Computed values

Calculations on V_O–2H complex near the interface of a-HfO2 on a-InGaZn4O7 (d_int = 6.7 Å (in a-InGaZn4O7, from interface #1)) with HSE06 hybrid DFT (remark: one site in one model; a lower structure may be missing; not checked against measurements) yield a binding energy (positive if bound) relative to 2 free H atoms (charge +2 before and after) of 4.28 eV.

Calculations on the reaction [C6H5N]H* + Hf(NMe2)4 → [C6H5N]Hf(NMe2)3* + HNMe2 (Hf(NMe2)4 = tetrakis(dimethylamido)hafnium) at a full inhibitor layer of aniline (bound by aniline + OH* → C6H6N* + H2O; 4.2 per nm²) on a-HfO2 slab with 6.7 surface OH per nm² (1.19 nm² slab cell, gas phase at 10 Pa) with transition-state theory on HSE06-D3(BJ)//r2SCAN+rVV10 (remark: not checked against measurements; a higher saddle may lie on the way; an unconfirmed saddle; one patch of a glass that a learned potential made; with estimated vibrations) yield a log10 of the net rate per site in s⁻¹, ignoring competing reactions (150 °C) of -20.3, a log10 of the net rate per site in s⁻¹, ignoring competing reactions (250 °C) of -17.6 and a log10 of the net rate per site in s⁻¹, ignoring competing reactions (350 °C) of -15.8.

Calculations on HfO2:Yb (Pca2₁, 12.5% cation-site substitution, 3.12% of O sites vacant for charge balance) (σ = 0, single SQS configuration, Hf28Yb4O62) with r2SCAN+rVV10 (remark: not checked against measurements) yield a lattice constant a of 5.234 Å, a lattice constant b of 5.048 Å and a lattice constant c of 5.098 Å.

Calculations on Ir(CH2CHCH2)(CH2CHCH)* dissociation into Ir(CH2CHCH2)* and CH2CHCH* on Ir(111) with r2SCAN+rVV10//rev-vdW-DF2 (remark: the same calculation in rev-vdW-DF2 missed its lab check) yield an activation barrier from the adsorbed reactant of 0.56 eV.